First-principles data

| formula | symmetry | functional | result |
|---|---|---|---|
| AlMo<sub>2</sub>W | P4<sub>2</sub>/mmc | r²SCAN | C11 473 GPa; C12 140 GPa; C13 124 GPa; C33 496 GPa; C44 114 GPa; C66 122 GPa |
| Zr<sub>2</sub>UBa<sub>3</sub>O<sub>9</sub> | P-3m1 | r2SCAN+U | volume per atom 16 Å³/atom |